Computed values

crystal	symmetry	system	functional	result
LiSe	P63/mmc	-	PBEsol+D3(BJ)	mean atomic volume 18 A^3/atom
AlB₄Sb₃As₂	#160	+1.5% uniaxial strain along [11-20]	MACE-MPA-0 (machine-learned potential)	strain-induced change in total energy 1.186 meV per atom; uniaxial stress (+ tensile, − compressive) 1.407 GPa
CaCoNiGe₂	#119	-	PET-OMat-S (machine-learned potential)	formation energy -0.5 eV/atom
Y3Pd2Al	P4/mmm	-	HSE06 hybrid DFT	calculated energy gap 0.0 eV